DD-PBE0 on HSE06 geometries run on BN [No. 216], Si–vacancy defect pair (Si_B–V_B), 0 charge state, spin-1, near-Cs symmetry finished: total boron spin population = -0.03 electrons, total nitrogen spin population = 2.03 electrons, total silicon spin population = 0.00 electrons